DFT results

| Crystal | Symmetry | Case | observed | Functional | Computed bandgap [eV] |
|---|---|---|---|---|---|
| orthorhombic ordered Hf₀.₂₅Zr₀.₅Ti₀.₂₅N | Imma | Imma chemical order, 62% hetero-pairs | - | PBE | 0.00 |
| trigonal Sb₄AlGaN₃P₃ | P3m1 | using the In₄AlGaN₃P₃ cell parameters | - | LDA | 0.00 |
| cubic Cu₂S | Pn3̄m | - | Cu2S (P21/c): band gap 1.2 eV (indirect) | PBE+U | 2.32 |
| cubic VCo₂Pb | Fm3̄m | - | - | PBEsol | 0.00 |